MoCrO5S (Pm), -1.5% biaxial strain in the (001) plane, other dimensions held; HSEsol; theoretical electronic band gap: 2.11 eV
δ-MoN (P63mc), +6.75% shear strain between [0001] and [1-100]; rVV10 (remark: doubtful: the cells may differ in a second way, such as a distortion that only some of them made, so their differences needn't come from the stated change); DOS near EF (about ±0.4 eV): 0.423 states/eV per atom